Crystal & Case & Functional & WBI of the Si–Si bond to the leaving group & IAO-derived charge of the silicon center [e] & Charge of the departing Si atom in the intrinsic atomic orbital basis [e] \\
\hline
second transition state in the aqueous cleavage of the Si-Si bond of Si(SiH3)2(OH)-SiH3 (a cluster model of silicon) by HF & 3 further explicit waters, etchant at 1 mol/L, associative path; at this point: Si-Si breaks and 2 H transfers & ωB97M-V/SMD//B3LYP-D4 & 0.06 & 1.10 & -0.25 \\
first intermediate in the aqueous cleavage of the Si-Si bond of Si(OSiH3)3-SiH3 (a cluster model of silicon under its native oxide) by water & 3 further explicit waters, in pure water, associative path; at this point: adduct & ωB97M-V/SMD//B3LYP-D4 & 0.86 & 1.51 & 0.27 \\